compound, symmetry, case, functional, result
PCl2Br, P1, on the lattice of AsCl2Br, HSE06+D3(BJ), lowest optical phonon at the zone centre (negative if imaginary) 45.85 cm⁻¹
Sn4AuRu, #123, -, PBEsol, "resistivity times mean free path, ρλ (in the basal plane) 16.68 10⁻¹⁶ Ω m²; resistivity times mean free path, ρλ (along c) 21.15 10⁻¹⁶ Ω m²; Poisson's ratio (Hill average) 0.364; longitudinal speed of sound in a polycrystal 3.739 km/s; transverse speed of sound in a polycrystal 1.728 km/s; elastic Debye temperature 205.3 K"